Simulation summary

Q: What does HISS + one-dimensional multiphonon theory with HSE06 coupling give for Nb$_{Ga}$ in gallium monoarsenide (GaAs) (net spin 1 μB at charge +1 and 2 μB at charge 0) (remark: other routes probably dominate; such values missed their lab check badly, and real capture can be far faster)?
A: The hole-capture cross section of the 0 charge state at 300 K, direct multiphonon process is 3.4e-18 cm².

Task: estimate the HSE06 on r2SCAN geometries result for a Ga atom (bonded to 4 O; 2.05 Å from the defect) at an O vacancy (charge 0; the missing O was bonded to 1 In and 2 Ga; nearest metals Ga at 1.6 Å, Ga at 2.1 Å, In at 2.2 Å, Ga at 3.0 Å and Ga at 3.3 Å) in amorphous In-Ga-O with In:Ga = 1:5 (remark: such values missed their lab check; a learned potential made the glass).
Answer: ⁷¹Ga quadrupolar coupling constant C_Q 17.3 MHz